compound & case & method & remark & result \\
\hline
a-HfO2 slab with 6.7 surface OH per nm² & reaction [C4H10N]* + Hf(NMe2)4 → NMe2* + [C4H10N]Hf(NMe2)3 (Hf(NMe2)4 = tetrakis(dimethylamido)hafnium) at a full inhibitor layer of butylamine (bound by BuNH2 + OH* → C4H10N* + H2O; 4.2 per nm²), less one molecule per cell,, 1.19 nm² supercell, gas pressure 10 Pa & transition-state theory on optB88-vdW//r²SCAN+rVV10 & not checked against measurements; from a constrained structure, not a true saddle; one patch of a glass that a learned potential made; the constraint may raise the top; the products lie above the transition state; with estimated vibrations & log10 of the first-order rate constant for reaction of the adsorbed species, in s⁻¹, at 250 °C -1.9 \\
amorphous Si3N4 film surface with NH2 and NH site densities of 4.3 and 4.3 nm⁻², respectively & reaction [C2H3O2]* + RuCpEt(CO)2 → [C2H3O2]Ru(C5H5)Et(CO)* + CO (RuCpEt(CO)2 = dicarbonyl(cyclopentadienyl)(ethyl)ruthenium) at a full inhibitor layer of acetic acid (bound by AcOH + NH2* → C2H3O2* + NH3; 4.3 per nm²), less one molecule per cell,, 1.16 nm² supercell, gas pressure 10 Pa & transition-state theory on rev-vdW-DF2//r²SCAN+rVV10 & not checked against measurements; an unconfirmed saddle; its edge-sharing tetrahedra may be unusually reactive; one patch of a glass that a learned potential made; the slab has a lower form; with estimated vibrations & log10 of the first-order rate constant for reaction of the adsorbed species, in s⁻¹, at 250 °C -12.9 \\
a-SiO2 slab with 4.1 surface OH per nm² & reaction [C2H2N3]* + HfCl4 → Cl* + [C2H2N3]HfCl3 at a full inhibitor layer of 1,2,4-triazole (bound by triazole + OH* → C2H2N3* + H2O; 3.4 per nm²), less one molecule per cell,, 1.45 nm² supercell, gas pressure 10 Pa & transition-state theory on optB88-vdW//r²SCAN+rVV10 & not checked against measurements; one patch of a glass that a learned potential made; the slab has a lower form; with estimated vibrations & log10 of the first-order rate constant for reaction of the adsorbed species, in s⁻¹, at 250 °C -1.2 \\
amorphous TiO2 with 4.1 OH per nm² & reaction Si(nPr)(OMe)3 → Si(nPr)(OMe)2* + OMe* (Si(nPr)(OMe)3 = trimethoxy(propyl)silane), 1.46 nm² cell, gas at 10 Pa & transition-state theory on rev-vdW-DF2//r²SCAN+rVV10 & this method missed its lab check on sticking probabilities; one patch of a glass that a learned potential made & log10 of the first-order rate constant for reaction of the adsorbed species, in s⁻¹, at 250 °C 7.5 \\
pristine Ru(0001) & reaction HfCp2Cl2 → C10H9Cl2Hf* + H* (by C-H scission; HfCp2Cl2 = dichlorobis(cyclopentadienyl)hafnium) at a full inhibitor layer of acetic acid (bound by AcOH → C2H3O2* + ½ H2; 7.6 per nm²), less one molecule per cell,, 1.57 nm² supercell, gas pressure 10 Pa & transition-state theory on rev-vdW-DF2//r²SCAN+rVV10 & not checked against measurements; with estimated vibrations & log10 of the first-order rate constant for reaction of the adsorbed species, in s⁻¹, at 250 °C -11.5 \\
pristine Cu(111) & reaction [C6H6N]* + RuCp2 → C5H5* + [C6H6N]Ru(C5H5) (RuCp2 = bis(cyclopentadienyl)ruthenium) at a full inhibitor layer of aniline (bound by aniline → C6H6N* + ½ H2; 5.4 per nm²), less one molecule per cell,, 1.48 nm² supercell, gas pressure 10 Pa & transition-state theory on optB88-vdW//r²SCAN+rVV10 & not checked against measurements; a higher saddle may lie on the way; a lower path may exist; an inhibitor lifts off the surface, over an unknown barrier; from a constrained structure, not a true saddle; with estimated vibrations & log10 of the first-order rate constant for reaction of the adsorbed species, in s⁻¹, at 250 °C -25.8 \\
a-Al2O3 slab with 7.2 surface OH per nm² & reaction O-H* + MoOCl4 → O-MoOCl3* + HCl at a full inhibitor layer of butylphosphonic acid (bound by BuPO3H2 + OH* → PC4H10O3* + H2O; 5.4 per nm²), less one molecule per cell,, 1.11 nm² supercell, gas pressure 10 Pa & transition-state theory on rev-vdW-DF2//r²SCAN+rVV10 & not checked against measurements; from a constrained structure, not a true saddle; one patch of a glass that a learned potential made; the reference layer relaxed to a lower form; the slab has a lower form; the true top may be higher; with estimated vibrations & log10 of the first-order rate constant for reaction of the adsorbed species, in s⁻¹, at 400 °C -2.0 \\
bare TiN(100) & reaction [C4H9S]* + HfCl4 → Cl* + [C4H9S]HfCl3 at a full inhibitor layer of butanethiol (bound by BuSH → C4H9S* + ½ H2; 5.6 per nm²), 1.78 nm² cell, gas at 10 Pa & transition-state theory on rev-vdW-DF2//r²SCAN+rVV10 & not checked against measurements; from a constrained structure, not a true saddle; the reference layer relaxed to a lower form; the top may be a constrained point on the way into the layer; with estimated vibrations & log10 of the first-order rate constant for reaction of the adsorbed species, in s⁻¹, at 250 °C -15.7 \\
pristine Co(0001) & reaction HfCl4 → HfCl3* + Cl* at a full inhibitor layer of butanethiol (bound by BuSH → C4H9S* + ½ H2; 6.1 per nm²), 1.47 nm² supercell, gas pressure 10 Pa & transition-state theory on optB88-vdW//r²SCAN+rVV10 & not checked against measurements; an inhibitor lifts off the surface, over an unknown barrier; from a constrained structure, not a true saddle; includes a rearrangement of the surface; with estimated vibrations & log10 of the first-order rate constant for reaction of the adsorbed species, in s⁻¹, at 250 °C -10.7 \\
pristine Mo(110) & reaction MoO2Cl2 → MoO2Cl* + Cl* at a full inhibitor layer of butylphosphonic acid (bound by BuPO3H2 → PC4H10O3* + ½ H2; 5.9 per nm²), 1.54 nm² supercell, gas pressure 10 Pa & transition-state theory on rev-vdW-DF2//r²SCAN+rVV10 & not checked against measurements; from a constrained structure, not a true saddle; its electronic state is in doubt; the adsorbed precursor is ionized, so this holds only at about one per cell; the inhibitors move aside, over an unknown barrier; with estimated vibrations & log10 of the first-order rate constant for reaction of the adsorbed species, in s⁻¹, at 400 °C -32.7 \\
Cu2O(100) surface bearing 5.6 bridging OH groups per nm², representing the native oxide of copper & reaction Hf(NMe2)4 → Hf(NMe2)3* + NMe2* (Hf(NMe2)4 = tetrakis(dimethylamido)hafnium) at a full inhibitor layer of aniline (bound by aniline + OH* → C6H6N* + H2O; 4.2 per nm²), 1.43 nm² supercell, gas pressure 10 Pa & transition-state theory on HSE06-D3(BJ)//r²SCAN+rVV10 & not checked against measurements; from a constrained structure, not a true saddle; with estimated vibrations & log10 of the first-order rate constant for reaction of the adsorbed species, in s⁻¹, at 250 °C -47.3 \\
hydroxylated monoclinic ZrO2(-111), with 4.5 bridging OH per nm² & reaction O-H* + HfCp(NMe2)3 → O-Hf(NMe2)3* + CpH (HfCp(NMe2)3 = (cyclopentadienyl)tris(dimethylamido)hafnium), 1.33 nm² cell, gas at 10 Pa & transition-state theory on rev-vdW-DF2//r²SCAN+rVV10 & this method missed its lab check on sticking probabilities; a lower, reacted state exists; includes a rearrangement of the surface; other bonds change too; with estimated vibrations & log10 of the first-order rate constant for reaction of the adsorbed species, in s⁻¹, at 250 °C 8.5 \\
Si(100)-(2×1), with one H on each dimer atom & reaction HfCpCl3 → Hf(C5H5)Cl2* + Cl* (opening one of the surface's Si-Si bonds; HfCpCl3 = trichloro(cyclopentadienyl)hafnium), 1.18 nm² cell, gas at 10 Pa & transition-state theory on optB88-vdW//r²SCAN+rVV10 & r2SCAN+rVV10 missed its lab check on sticking probabilities; with estimated vibrations & log10 of the first-order rate constant for reaction of the adsorbed species, in s⁻¹, at 250 °C -4.5 \\
bare W(110) & reaction [C3H8N]* + HfCl4 → Cl* + [C3H8N]HfCl3* at a full inhibitor layer of trimethylamine (bound by NMe3 → C3H8N* + ½ H2; 3.4 per nm²), 1.48 nm² cell, gas at 10 Pa & transition-state theory on rev-vdW-DF2//r²SCAN+rVV10 & not checked against measurements; includes a rearrangement of the surface; the top may be a constrained point on the way into the layer; with estimated vibrations & log10 of the first-order rate constant for reaction of the adsorbed species, in s⁻¹, at 250 °C 5.2 \\
a-Ta2O5 slab with 4.7 surface OH per nm² & reaction [C5H7O2]* + HfCl4 → Cl* + [C5H7O2]HfCl3* at a full inhibitor layer of acetylacetone (enol) (bound by Hacac + OH* → C5H7O2* + H2O; 3.1 per nm²), 1.27 nm² supercell, gas pressure 10 Pa & transition-state theory on optB88-vdW//r²SCAN+rVV10 & not checked against measurements; from a constrained structure, not a true saddle; one patch of a glass that a learned potential made; the slab has a lower form; the top may be a constrained point on the way into the layer; with estimated vibrations & log10 of the first-order rate constant for reaction of the adsorbed species, in s⁻¹, at 250 °C 0.8 \\
AlN(0001) with 0.75 ML NH2 + 0.25 ML NH3 on the surface Al atoms & reaction N-H* + Mo(C6H6)2 → N-Mo(C6H6)(C6H6·H)*, 1.00 nm² supercell, gas pressure 10 Pa & transition-state theory on HSE06-D3(BJ)//r²SCAN+rVV10 & r2SCAN+rVV10 missed its lab check on sticking probabilities; a lower path may exist; an upper limit; the polar slab has an unscreened field; with estimated vibrations & log10 of the first-order rate constant for reaction of the adsorbed species, in s⁻¹, at 250 °C -23.4 \\